Simulation summary

CdGe2SnTe5 (P3m1), constrained to the CuGe2SnTe5 lattice
functional: rev-vdW-DF2
DOS near E_F (about ±0.2 eV): 0.553 states/eV per atom

In2AlP3 (I-4m2)
functional: PW91
volume: 24 A^3/atom

PdNi2 (Immm)
functional: EAM (force field)
minimum optical phonon frequency ω_min at the Γ point (imaginary modes negative): 138.0 cm⁻¹

CsNaHI (P4mm)
functional: LDA
conduction-band effective mass: 0.45 m_0

RbLiSO (P3m1)
functional: GW (G0W0@PBE)
calculated E_g: 2.8 eV

ordered GdSe0.5S0.5 (R-3m)
functional: GGA-PBE
remark: doubtful
DOS near E_F (about ±0.2 eV): 0.699 states/eV per atom

ordered In0.5Al0.5P (R3m), under uniaxial strain of +1.2% in the [11-20] direction
functional: SevenNet-l3i5 (machine-learned potential)
energy difference ΔE with respect to the unstrained lattice: 0.988 meV per atom
axial stress under uniaxial loading (tensile positive): 1.130 GPa

SnC (P63mc), +3% uniaxial strain along [1-100]
functional: PET-OMat-S (machine-learned potential)
volume: 17 A^3/atom

hcp palladium
functional: r²SCAN
minimum optical phonon frequency ω_min at the Γ point (imaginary modes negative): 63.29 cm⁻¹

ThBi (Pm-3m), on the lattice of ThSb
functional: GGA-PBEsol
remark: without LO-TO splitting
ω_max(Γ): 119 cm⁻¹

ScY2AlO6 (R3)
functional: HSE03
calculated minimum direct band gap: 6.094 eV

Mo3Cr3Ga2 (R32)
functional: GGA-PBE
remark: doubtful: it includes the strain energy of another functional's geometry
formation energy per atom: -0.1 eV/atom